Computed values

MACE-MPA-0 (machine-learned potential) run on NiPdGeSi (space group Pm) finished: bulk modulus K = 132 GPa
PBE run on GeTiO4 (space group P-421m), (001)-plane biaxial strain: -0.8% finished: conduction-band effective mass = 1.46 m_e